Computed values

Q: What does revTPSS give for CdHg4Se5 in I-4?
A: The E_form is -0.23 eV atom⁻¹.

Q: What does optB88-vdW give for marcasite FeS2 in No. 58 (+2.4% uniaxial strain along [010]) (remark: doubtful)?
A: The hole effective mass m_h* harmonically averaged over directions is 0.884 m0.